{"formula": "FeIr2Ni", "sg": "I-4m2", "xc": "PBEsol", "remark": "without LO-TO splitting", "highest phonon wavenumber at q = 0 (without LO–TO splitting) [cm^-1]": 239}
{"formula": "Rh₃Ni", "sg": "I4/mmm", "xc": "PET-OMat-S (machine-learned potential)", "remark": "without LO-TO splitting", "highest phonon wavenumber at q = 0 (without LO–TO splitting) [cm^-1]": 233}
{"formula": "Ti2HgBr4", "sg": "C2/m", "xc": "PET-OMat-S (machine-learned potential)", "remark": "doubtful: it relaxed to a cell whose proportions differ from the given one's by over 8%; without LO-TO splitting", "highest phonon wavenumber at q = 0 (without LO–TO splitting) [cm^-1]": 313}
{"formula": "Co₂Pd₃Ni₂", "sg": "R3m", "xc": "EAM (force field)", "remark": "without LO-TO splitting", "highest phonon wavenumber at q = 0 (without LO–TO splitting) [cm^-1]": 289}
{"formula": "LaAg₃In₂", "sg": "P6₃/mmc", "xc": "PBEsol", "remark": "without LO-TO splitting", "highest phonon wavenumber at q = 0 (without LO–TO splitting) [cm^-1]": 137}
{"formula": "ordered Hg₀.₂Zn₀.₈Te", "sg": "R3m", "xc": "PET-OMAD-S (machine-learned potential)", "remark": "without LO-TO splitting", "highest phonon wavenumber at q = 0 (without LO–TO splitting) [cm^-1]": 196}
{"formula": "Co₂Ni₃Cu", "sg": "P3̄m1", "xc": "MACE-MPA-0 (machine-learned potential)", "remark": "without LO-TO splitting", "highest phonon wavenumber at q = 0 (without LO–TO splitting) [cm^-1]": 264}
{"formula": "SrAg2Te2", "sg": "I4/mmm", "xc": "LDA", "remark": "without LO-TO splitting", "highest phonon wavenumber at q = 0 (without LO–TO splitting) [cm^-1]": 142}
{"formula": "La2Cu6P3", "sg": "P-62m", "xc": "PET-OMat-S (machine-learned potential)", "remark": "without LO-TO splitting", "highest phonon wavenumber at q = 0 (without LO–TO splitting) [cm^-1]": 299}
{"formula": "RuIrCo₄", "sg": "Amm2", "xc": "PBEsol", "remark": "without LO-TO splitting", "highest phonon wavenumber at q = 0 (without LO–TO splitting) [cm^-1]": 288}
{"formula": "La4RuAu", "sg": "C2/c", "xc": "PBEsol", "remark": "without LO-TO splitting", "highest phonon wavenumber at q = 0 (without LO–TO splitting) [cm^-1]": 147}
{"formula": "BaRu2O8", "sg": "C2/m", "xc": "PBEsol", "remark": "without LO-TO splitting", "highest phonon wavenumber at q = 0 (without LO–TO splitting) [cm^-1]": 899}
{"formula": "YRhBi₂", "sg": "C2/m", "xc": "PET-OMat-S (machine-learned potential)", "remark": "without LO-TO splitting", "highest phonon wavenumber at q = 0 (without LO–TO splitting) [cm^-1]": 147}
{"formula": "TaFePt2", "sg": "I4/mmm", "xc": "EAM (force field)", "remark": "without LO-TO splitting", "highest phonon wavenumber at q = 0 (without LO–TO splitting) [cm^-1]": 217}
{"formula": "ordered ScSe₀.₈S₀.₂", "sg": "I4/m", "xc": "PBEsol", "remark": "without LO-TO splitting", "highest phonon wavenumber at q = 0 (without LO–TO splitting) [cm^-1]": 392}
{"formula": "Ge₂PtSe₂Te₂", "sg": "C2/m", "xc": "rVV10", "remark": "without LO-TO splitting", "highest phonon wavenumber at q = 0 (without LO–TO splitting) [cm^-1]": 239}
{"formula": "PtPd5", "sg": "C2/m", "xc": "PBEsol", "remark": "without LO-TO splitting", "highest phonon wavenumber at q = 0 (without LO–TO splitting) [cm^-1]": 233}
{"formula": "CaLa₂Zn", "sg": "Immm", "xc": "PBEsol", "remark": "without LO-TO splitting", "highest phonon wavenumber at q = 0 (without LO–TO splitting) [cm^-1]": 155}
{"formula": "Sc₄SiPS₂", "sg": "I4̄m2", "xc": "MACE-MPA-0 (machine-learned potential)", "remark": "without LO-TO splitting", "highest phonon wavenumber at q = 0 (without LO–TO splitting) [cm^-1]": 347}
{"formula": "Y3Au5", "sg": "P-62m", "xc": "PET-OMat-S (machine-learned potential)", "remark": "without LO-TO splitting", "highest phonon wavenumber at q = 0 (without LO–TO splitting) [cm^-1]": 155}
{"formula": "ScVSb", "sg": "Pnma", "xc": "MACE-MPA-0 (machine-learned potential)", "remark": "without LO-TO splitting", "highest phonon wavenumber at q = 0 (without LO–TO splitting) [cm^-1]": 202}
{"formula": "MoCoNi₂", "sg": "I4/mmm", "xc": "PET-OMat-S (machine-learned potential)", "remark": "without LO-TO splitting", "highest phonon wavenumber at q = 0 (without LO–TO splitting) [cm^-1]": 266}
{"formula": "BaGaAl", "sg": "P4/nmm", "xc": "PBEsol", "remark": "without LO-TO splitting", "highest phonon wavenumber at q = 0 (without LO–TO splitting) [cm^-1]": 266}
{"formula": "CsCo₃O₆", "sg": "C2/m", "xc": "SevenNet-l3i5 (machine-learned potential)", "remark": "without LO-TO splitting", "highest phonon wavenumber at q = 0 (without LO–TO splitting) [cm^-1]": 594}